Computed values

pristine amorphous HfO₂, aniline adsorbed, 1.19 nm² cell by r²SCAN+rVV10 (remark: one patch of a glass that a learned potential made) → energy change on adsorption of the intact molecule (negative if bound) -2.13 eV
clean W(110), H2 adsorbed on a full inhibitor layer of bis(dimethylamino)dimethylsilane (bound by SiMe2(NMe2)2 → SiC4H12N* + C2H6N*; 1.3 per nm²), 1.48 nm² cell by rev-vdW-DF2//r²SCAN+rVV10 (remark: r2SCAN+rVV10 missed its lab check on layers' densities and losses) → energy change on adsorption of the intact molecule (negative if bound) -0.05 eV
hydroxylated m-ZrO₂(-111) with 4.5 bridging OH/nm², tricarbonyl(2,3-dimethylbutadiene)ruthenium adsorbed, 1.33 nm² cell by rev-vdW-DF2//r²SCAN+rVV10 (remark: not checked against measurements) → energy change on adsorption of the intact molecule (negative if bound) -0.74 eV
amorphous Al2O3 with 7.2 OH per nm², H2 adsorbed on a full inhibitor layer of ethanol (bound by EtOH + OH* → C2H5O* + H2O; 5.4 per nm²), 1.11 nm² cell by optB88-vdW//r²SCAN+rVV10 (remark: r2SCAN+rVV10 missed its lab check on layers' densities and losses; one patch of a glass that a learned potential made; the reference surface relaxed to a lower form; the slab has a lower form) → energy change on adsorption of the intact molecule (negative if bound) -0.09 eV
clean Mo(110), Mo(CO)6 adsorbed on a full inhibitor layer of (dimethylamino)trimethylsilane (bound by SiMe3(NMe2) → SiC5H14N* + ½ H2; 2.0 per nm²), 1.54 nm² cell by optB88-vdW//r²SCAN+rVV10 (remark: not checked against measurements; it binds more strongly between the inhibitors; its electronic state is in doubt) → energy change on adsorption of the intact molecule (negative if bound) -0.43 eV
amorphous SiO₂ film surface with an areal OH density of 4.1/nm², tetrakis(ethylmethylamido)hafnium adsorbed on a full inhibitor layer of butylphosphonic acid (bound by BuPO3H2 + OH* → PC4H10O3* + H2O; 3.4 per nm²), less one molecule per cell,, 1.45 nm² cell by rev-vdW-DF2//r²SCAN+rVV10 (remark: not checked against measurements; one patch of a glass that a learned potential made; the slab has a lower form) → energy change on adsorption of the intact molecule (negative if bound) -1.39 eV
amorphous Si3N4 with 4.3 NH2 and 4.3 NH per nm², bis(ethylcyclopentadienyl)ruthenium adsorbed on a full inhibitor layer of butyltrihydroxysilane (bound by Si(nBu)(OH)3 + NH2* → SiC4H11O3* + NH3; 3.4 per nm²), 1.16 nm² cell by rev-vdW-DF2//r²SCAN+rVV10 (remark: not checked against measurements; one patch of a glass that a learned potential made; the slab has a lower form) → energy change on adsorption of the intact molecule (negative if bound) -0.86 eV
bare TiN(100), (benzene)(1,3-cyclohexadiene)ruthenium adsorbed on a full inhibitor layer of acetylacetone (enol) (bound by Hacac → C5H7O2* + ½ H2; 3.4 per nm²), 1.78 nm² cell by r²SCAN+rVV10 (remark: not checked against measurements; its electronic state is in doubt) → energy change on adsorption of the intact molecule (negative if bound) -0.61 eV
bare Ru(0001), RuO4 adsorbed on a full inhibitor layer of aniline (bound by aniline → C6H6N* + ½ H2; 1.9 per nm²), 1.57 nm² cell by rev-vdW-DF2//r²SCAN+rVV10 (remark: not checked against measurements) → energy change on adsorption of the intact molecule (negative if bound) -4.12 eV
clean p(2×2)-reconstructed Si₀.₅Ge₀.₅(100) surface with asymmetric dimers, SiH2Cl2 adsorbed, 1.22 nm² cell by r²SCAN+rVV10 (remark: not checked against measurements; a lower, reacted state exists; one random arrangement of the alloy) → energy change on adsorption of the intact molecule (negative if bound) -0.46 eV
clean Cu(111), tetrakis(dimethylamido)hafnium adsorbed on a full inhibitor layer of hexafluoroacetylacetone (enol) (bound by Hhfac → C5HO2F6* + ½ H2; 2.7 per nm²), 1.48 nm² cell by r²SCAN+rVV10 (remark: not checked against measurements) → energy change on adsorption of the intact molecule (negative if bound) -0.64 eV